A Zn atom (bonded to 4 O at 1.90 to 2.01 Å) in reduced-density amorphous InGaZnO₄ (ρ = 4.75 g cm⁻³) (quenched sample no. 8, free of defects) was studied in LAK on r2SCAN geometries (remark: such values missed their lab check; a learned potential made the glass), where its quadrupole coupling C_Q of ⁶⁷Zn equals -13.0 MHz. Within DFT (r2SCAN), a Zn atom (bonded to 4 O; 2.76 Å from the defect) at an O vacancy holding two H (charge 0; as two H on metals; the missing O was bonded to 1 Ga and 3 Zn; nearest metals Zn at 2.0 Å, Zn at 2.1 Å, Ga at 2.6 Å, Zn at 2.8 Å and Zn at 3.3 Å) in amorphous In-Ga-Zn-O (In:Ga:Zn = 1:3:6) (remark: such values missed their lab check; a learned potential made the glass) is found to have a quadrupole coupling C_Q of ⁶⁷Zn of 19.7 MHz and a field-gradient asymmetry η of 0.57.